DFT results

Task: estimate the r2SCAN meta-GGA result for Cs<sub>8</sub>Ga<sub>11</sub>Cl (space group No. 167).
Answer: Cl-site V<sub>zz</sub> 0.68 ×10²¹ V/m², asymmetry parameter of the electric field gradient at Cl 0.00, Cl quadrupolar coupling constant C<sub>Q</sub> (absolute value) 1.34 MHz and highest-frequency Cl NQR line 0.670 MHz

Q: What does r2SCAN meta-GGA give for Sr2Pd3AlGe4 (space group P-4m2)?
A: The Sr-site V<sub>zz</sub> is 2.81 ×10²¹ V/m², the asymmetry parameter of the electric field gradient at Sr is 0.40, the Sr quadrupolar coupling constant C<sub>Q</sub> (absolute value) is 20.7 MHz, the highest-frequency Sr NQR line is 3.41 MHz, the Al-site V<sub>zz</sub> is -1.08 ×10²¹ V/m² and the asymmetry parameter of the electric field gradient at Al is 0.00.

Q: What does r2SCAN meta-GGA give for ScTiRuRh (space group P4mm)?
A: The Sc-site V<sub>zz</sub> is -0.19 ×10²¹ V/m², the asymmetry parameter of the electric field gradient at Sc is 0.00, the Sc quadrupolar coupling constant C<sub>Q</sub> (absolute value) is 1.01 MHz, the highest-frequency Sc NQR line is 0.217 MHz, the Ti-site V<sub>zz</sub> is 0.21 ×10²¹ V/m² and the asymmetry parameter of the electric field gradient at Ti is 0.00.

Q: What does r2SCAN meta-GGA give for ordered YGe<sub>0.25</sub>Si<sub>0.75</sub> (space group No. 25)?
A: The Ge-site V<sub>zz</sub> is -8.34 ×10²¹ V/m², the asymmetry parameter of the electric field gradient at Ge is 0.30, the Ge quadrupolar coupling constant C<sub>Q</sub> (absolute value) is 39.5 MHz and the highest-frequency Ge NQR line is 6.54 MHz.

Task: estimate the r2SCAN meta-GGA result for Sr<sub>2</sub>ZnGe<sub>3</sub> (space group No. 69).
Answer: Zn-site V<sub>zz</sub> 3.42 ×10²¹ V/m², asymmetry parameter of the electric field gradient at Zn 0.04, Zn quadrupolar coupling constant C<sub>Q</sub> (absolute value) 10.1 MHz and highest-frequency Zn NQR line 3.03 MHz

Q: What does r2SCAN meta-GGA give for Ba<sub>2</sub>CePoO<sub>6</sub> (space group No. 148)?
A: The Ba-site V<sub>zz</sub> is 7.89 ×10²¹ V/m², the asymmetry parameter of the electric field gradient at Ba is 0.00, the Ba quadrupolar coupling constant C<sub>Q</sub> (absolute value) is 45.0 MHz, the highest-frequency Ba NQR line is 22.5 MHz, the Ce-site V<sub>zz</sub> is 5.77 ×10²¹ V/m² and the asymmetry parameter of the electric field gradient at Ce is 0.00.

Task: estimate the r²SCAN+rVV10 result for Ba<sub>4</sub>As<sub>2</sub>Se (space group No. 227).
Answer: Ba-site V<sub>zz</sub> -7.28 ×10²¹ V/m², asymmetry parameter of the electric field gradient at Ba 0.00, Ba quadrupolar coupling constant C<sub>Q</sub> (absolute value) 41.5 MHz, highest-frequency Ba NQR line 20.8 MHz, As-site V<sub>zz</sub> -5.01 ×10²¹ V/m² and asymmetry parameter of the electric field gradient at As 0.00

Q: What does r²SCAN+U give for Y<sub>2</sub>MnGe<sub>4</sub>O<sub>12</sub> (space group No. 67)?
A: The Mn-site V<sub>zz</sub> is 9.10 ×10²¹ V/m², the asymmetry parameter of the electric field gradient at Mn is 0.10, the Mn quadrupolar coupling constant C<sub>Q</sub> (absolute value) is 72.6 MHz, the highest-frequency Mn NQR line is 21.7 MHz, the Ge-site V<sub>zz</sub> is -10.2 ×10²¹ V/m² and the asymmetry parameter of the electric field gradient at Ge is 0.57.